Calculated properties

thermal ALD of Ni2Al3 on Al-terminated Ni2Al3(10-11) from NiCp2, then AlCl3, then H2, doses: 10 Pa for 2 s then 100 Pa for 10 s then 100 Pa for 10 s, with 5 s purges
functional: a mean-field microkinetic model on optB88-vdW//rev-vdW-DF2 (worse than guessing on published processes)
remark: this model missed its lab check; the model has no sink for the precursor's carbon, so any that stays limits growth; no growth of Ni2Al3, with solid C favoured; that may be false, as this functional puts deposition too far uphill; not yet steady
net Al deposition per ALD cycle at 300 °C: -0.018 atoms/nm²
net Ni deposition per ALD cycle at 300 °C: -0.011 atoms/nm²
net Al deposition per ALD cycle at 400 °C: -0.028 atoms/nm²
net Ni deposition per ALD cycle at 400 °C: 0.0092 atoms/nm²